Simulation summary

TaWMo (Fmm2), (100) surface, 6.4 Å film; GGA-PBE (remark: doubtful: it includes the strain energy of another functional's geometry); surface energy: 3.57 J/m²
CdAlCrS4 (Imma); GGA-PBE; bulk modulus: 81 GPa
PbSnSeTe (R3m), chlorine atom occupying a selenium lattice site, dopant: Cl, 14.3%; r²SCAN; lattice constant a: 4.461 Å; mean distance from the doped site to its 6 nearest neighbours: 3.227 Å; change in volume per atom: 2.243 %
Ir2Pd (I4/mmm); GGA-PBE; density of states within about 0.4 eV of the Fermi level: 1.232 states/eV per atom